Simulation summary

When the etch step *MoBr3 + *Br → MoBr4(g) (the Mo is an adatom, and takes Br from the terrace) on Mo(110) with 3.6 Br per nm² on its terrace (1.12 nm² cell) is calculated with RPBE//r2SCAN+rVV10 (remark: not checked against measurements; the initial surface has a lower form; the open-shell product is less sure), the reaction energy to the separated products is 3.51 eV.
When a Zn atom (bonded to 4 O and 1 H; to 4 O without the defect; 2.14 Å from the defect) at an O vacancy holding one H (charge -1; as H on metal; the missing O was bonded to 1 In and 3 Zn; nearest metals Zn at 1.5 Å, Zn at 1.8 Å, In at 2.0 Å, Zn at 2.5 Å and Zn at 3.1 Å) in amorphous In-Zn oxide (In:Zn = 1:3) is calculated with r2SCAN meta-GGA (remark: not checked against measurements; a learned potential made the glass; it may ionize in a larger cell; metals trap two of the electrons, and in HSE06 such forms are almost never as stable as charge +1; without the cell's charged background, about 0.2 eV higher per unit of positive charge; with the core hole its sign may differ), the initial-state ΔBE(Zn 1s) vs. the Zn mean in the defect-free film is -0.05 eV and the initial-state zinc 1s core-electron binding energy minus that of the same atom without the defect is 0.21 eV.